HSE06 on r2SCAN geometries run on InGaZnO4 (amorphous, low density, 5.53 g/cm³), O atom (bonded to 1 In, 2 Ga and 1 Zn; 3.73 Å from the defect) at interstitial H (charge -1; as a hydroxyl; nearest metals Zn at 2.4 Å, Zn at 2.5 Å, Zn at 2.6 Å, In at 3.3 Å and Ga at 3.4 Å) (remark: such values missed their lab check; a learned potential made the glass; it may ionize in a larger cell; metals trap two of the electrons, and in HSE06 such forms are almost never as stable as charge +1; includes a lasting rearrangement of the glass) finished: ¹⁷O quadrupolar coupling constant C_Q = 2.80 MHz